With DD-PBE0 on HSE06 geometries, we obtain for nickel at the magnesium position (Ni_Mg) in magnesium monoxide (charge +1, spin 1/2, about D4h symmetry, nucleus: Ni with 6 O at 1.94 to 2.13 Å, part of the defect and with the most spin) (remark: transition-metal guests' couplings missed their lab check; much of the isotropic part may be the PAW potential's error; the orbital term is left out, and may be large) an isotropic ⁶¹Ni hyperfine interaction of 47.4 MHz.
Calculations on nickel at the aluminum position (Ni_Al) in corundum (aluminum(III) oxide) (charge -2, spin 1/2, about C1 symmetry, nucleus: Ni with 4 O at 1.97 to 2.24 Å, part of the defect and with the most spin) with PBEsol on HSE06 geometries (remark: transition-metal guests' couplings missed their lab check; much of the isotropic part may be the PAW potential's error; the orbital term is left out, and may be large) yield an isotropic ⁶¹Ni hyperfine interaction of 65.0 MHz.
Calculations on nickel at the titanium position (Ni_Ti) in anatase titanium(IV) oxide (charge +1, spin 1/2, about Cs symmetry, nucleus: Ni with 6 O at 1.84 to 1.88 Å, part of the defect, 1.84 Å from the atom with the most spin) with r2SCAN on HSE06 geometries (remark: transition-metal guests' couplings missed their lab check; a lower, rearranged state exists) yield an isotropic ⁶¹Ni hyperfine interaction of 18.8 MHz and a ⁶¹Ni anisotropic hyperfine interaction constant b (A_∥ = a + 2b) of 4.45 MHz.